{"formula": "TeN2", "sg": "P63/mmc", "case": "on the lattice of WN2", "xc": "revPBE", "DOS near EF (about ±0.2 eV) [states/eV per atom]": 0.315}
{"formula": "Ga2TaSc", "sg": "Pmm2, orthorhombic", "xc": "GGA-PBE", "DOS near EF (about ±0.2 eV) [states/eV per atom]": 0.698, "mean carrier speed at the Fermi energy [10⁵ m/s]": 3.097}